Compound & Symmetry & System & Functional & Result & measured \\
\hline
wurtzite CdSe & P63mc & +2% biaxial strain in the (10-10) plane, other dimensions held & HSE & computed direct band gap 1.380 eV; strain energy E$_s$ 7.741 meV atom⁻¹; mean biaxial stress (tension positive) 2.066 GPa & unstrained CdSe (hexagonal, P63mc): band gap = 1.74 eV \\
KRbMg$_3$GeP$_4$ & P2, No. 3 & +2.4% [001] uniaxial strain & mBJ & computed VBM–CBM gap 1.7 eV & - \\